Simulation summary

| compound | case | functional | remark | result |
|---|---|---|---|---|
| α-quartz SiO2(0001) with 9.7 Q2 silanols (OH groups) per nm² | etch step (*O)2SiF(OH) + HF(g) + HF(g) → (*O)SiF2(OH) + *OH + HF(g) (HF breaking the Si-O back bond, with a second HF as the proton's relay), surface area of 1.44 nm² per cell | ωB97M-V//r2SCAN+rVV10 | not checked against measurements | pre-reaction coadsorption energy of both molecules, negative when bound -1.01 eV; reaction energy from the separated reactants to the separated products -0.06 eV; minimum ΔE_rxn over the sites sampled (separated reactants → separated products) -0.33 eV; energy of the adsorbed product state with respect to the separated reactants -0.52 eV |
| Si(100)-(2×1), with one H on each dimer atom | etch step (*Si)2Si(OH)2 + H2O(g) + H2O(g) → (*Si)Si(OH)3 + *SiH + H2O(g) (H2O breaking the Si-Si back bond, with a second H2O as the proton's relay; once the site has reacted with 1 H2O), 1.18 nm² cell | RPBE//r2SCAN+rVV10 | not checked against measurements | pre-reaction coadsorption energy of both molecules, negative when bound -0.42 eV; reaction energy from the separated reactants to the separated products -0.29 eV; energy of the adsorbed product state with respect to the separated reactants -0.21 eV; desorption energy of the gaseous reaction product -0.08 eV |